rhombohedral Co₃MnSb₁₂ (space group #148) was studied in r²SCAN, where its absolute value of eQV_zz/h at the cobalt nucleus equals 16.6 MHz and its highest zero-field quadrupole resonance frequency of the Co nuclei equals 3.38 MHz.

orthorhombic AlFeH₃ (space group #63) was studied in r²SCAN+rVV10, where its principal EFG component Vzz at the Fe site equals 4.82 ×10²¹ V/m², its Fe quadrupolar asymmetry parameter ηQ equals 0.25, its principal EFG component Vzz at the Al site equals 2.98 ×10²¹ V/m², its Al quadrupolar asymmetry parameter ηQ equals 0.15, its absolute value of eQV_zz/h at the aluminum nucleus equals 10.6 MHz and its highest zero-field quadrupole resonance frequency of the Al nuclei equals 3.15 MHz.

orthorhombic Cs₂LiO₄P (space group #36) was studied in HSE, where its theoretical direct band gap equals 6.30 eV and its bandgap calculated with spin–orbit coupling (SOC) equals 6.30 eV.

orthorhombic AgMg₅Y (space group #63) was studied in r²SCAN, where its interband part of Im ε(ω) at a photon energy of 0.5 eV equals 106, its interband part of Im ε(ω) at a photon energy of 0.75 eV equals 84, its interband part of Im ε(ω) at a photon energy of 1 eV equals 61, its interband part of Im ε(ω) at a photon energy of 1.25 eV equals 43, its interband part of Im ε(ω) at a photon energy of 1.5 eV equals 26 and its interband part of Im ε(ω) at a photon energy of 2 eV equals 18.

Within r²SCAN, PdBe12 (space group I4/mmm) is found to have a modulus of rigidity (G) of 77.9 GPa, a Young's modulus of elasticity of 195 GPa, a Poisson ratio of 0.25, a ρ of 3.24 g/cm3, a bulk modulus −V(∂P/∂V) of 129 GPa and a universal elastic anisotropy index of 3.1. When it is measured, the density is 3.18 g/cm³.

Co2Fe3P6TeO24 (space group P1) was studied in r²SCAN+U, where its bulk/shear modulus ratio equals 2.27, its longitudinal sound velocity equals 7.09 km s⁻¹, its transverse sound velocity equals 3.74 km s⁻¹, its average sound velocity equals 4.18 km s⁻¹, its Debye temperature TD equals 540 K and its κph,min equals 1.5 W/(m K).

Within r²SCAN, tetragonal GaNi₅Zn₄ (space group #123) is found to have an optical absorption per unit volume of a small spherical particle in water between 400 and 700 nm of 26 μm²/μm³ and an optical absorption per unit volume of a small spherical particle in water between 700 and 1350 nm of 5.7 μm²/μm³.

Within r²SCAN, trigonal As₂Cu₃Y (space group #164) is found to have a formation energy per atom of -0.6 eV per atom.

orthorhombic Cl₄FrTl₃ (space group #65) was studied in r²SCAN+rVV10, where its formation energy per atom equals -1.4 eV per atom.

Within r²SCAN, trigonal In₂Li₇ (space group #164) is found to have a mean Li Bader volume of 4.2 Å^3 and a mean In Bader volume of 68.2 Å^3.

orthorhombic PdPt₂Zn₈ (space group #71) was studied in r²SCAN, where its interband part of Im ε(ω) at a photon energy of 0.5 eV equals 77, its interband part of Im ε(ω) at a photon energy of 0.75 eV equals 44, its interband part of Im ε(ω) at a photon energy of 1 eV equals 33, its interband part of Im ε(ω) at a photon energy of 1.25 eV equals 24, its interband part of Im ε(ω) at a photon energy of 1.5 eV equals 28 and its interband part of Im ε(ω) at a photon energy of 2 eV equals 14.

Within r²SCAN, tetragonal IrNi₄ (space group #87) (remark: metallic, and in good metals electrons carry most of the heat) is found to have a bulk/shear modulus ratio of 2.26, a longitudinal sound velocity of 5.53 km s⁻¹, a transverse sound velocity of 2.92 km s⁻¹, an average sound velocity of 3.26 km s⁻¹, a Debye temperature TD of 431 K and a κph,min of 1.2 W/(m K).

Within r²SCAN, orthorhombic Ir₅SbSc₂ (space group #55) is found to have a position of the reflectivity dip of 720 nm and a reflectance R(λ_dip) of 54 %.

Pd2AuSn4 (space group C2/m) was studied in r²SCAN, where its Pd 4d contribution to N(EF) in states per eV per Pd atom equals 0.18, its Au 5d contribution to N(EF) in states per eV per Au atom equals 0.082, its Sn 5s contribution to N(EF) in states per eV per Sn atom equals 0.075 and its Sn 5p contribution to N(EF) in states per eV per Sn atom equals 0.37.

Within r²SCAN+U, tetragonal FeMoO₆Ti (space group #102) is found to have a mean Fe Bader volume of 9.0 Å^3, a mean Ti Bader volume of 6.8 Å^3, a mean Mo Bader volume of 8.4 Å^3 and a mean O Bader volume of 12.3 Å^3.

Within r²SCAN, monoclinic As₂Sc₆SnTe₃ (space group #12) is found to have an average net Bader charge per Sc atom of 1.59 e, an average net Bader charge per Sn atom of -1.74 e, an average net Bader charge per As atom of -1.88 e and an average net Bader charge per Te atom of -1.35 e.

monoclinic Ca₅S₆Sr (space group #12) was studied in r²SCAN, where its mh* along b equals 0.89 m0 and its mh* perpendicular to that direction equals 0.90 m0.

RbLiO (space group Pnma) was studied in r²SCAN + SOC, where its spin splitting of the valence band equals 0.00 meV, its valence-band spin-splitting coefficient α equals 0.00 eV Å, its SOC-induced conduction-band spin splitting equals 0.00 meV and its CB spin-splitting coefficient α equals 0.00 eV Å.

Within r²SCAN, tetragonal CaMnP₂V (space group #119) is found to have a magnetic polarization J of 0.26 T and a spin polarisation P(EF) of -76 %.

cubic BiCCe₃ (space group #221) was studied in r²SCAN, where its mean energy of the filled bismuth 6s states measured from the Fermi level equals -11.23 eV, its number of electrons in occupied 6p states per Bi atom equals 3.6 and its mean energy of the filled bismuth 6p states measured from the Fermi level equals -2.89 eV.

trigonal AcNpO₆Ti (space group #149) was studied in HSE, where its theoretical direct band gap equals 3.04 eV.

C9H6IN (space group P21/c) was studied in r²SCAN + SOC, where its spin splitting of the valence band equals 0.00 meV, its valence-band spin-splitting coefficient α equals 0.00 eV Å, its SOC-induced conduction-band spin splitting equals 0.00 meV and its CB spin-splitting coefficient α equals 0.00 eV Å.

Within r²SCAN, orthorhombic Pt₂Ti₃V₃ (space group #25) is found to have a plasma frequency of 2.45 eV, a root-mean-square Fermi velocity of 2.58 ×10⁵ m/s, a resistivity–mean free path product (ρλ) of 22.3 ×10⁻¹⁶ Ω m², an ωp,min of 1.78 eV, a largest intraband plasma frequency of 3.14 eV and a ρ × λ (best axis) of 14.3 ×10⁻¹⁶ Ω m².

trigonal KO₆TaTe (space group #163) was studied in r²SCAN, where its formation energy per atom equals -2.1 eV per atom.